{"formula": "In2CdSeS3", "sg": "No. 1", "xc": "DFT-PBEsol", "harmonic mean of the directional hole effective masses [mₑ]": 0.347, "mixing energy relative to CdIn2Se4 and CdIn2S4 in the I-4 structure [meV/atom]": 1.278}